We ran LDA on rhombohedral CuGaC4PN3 (R3m) and found that its average volume per atom is 20.6 Å^3/atom.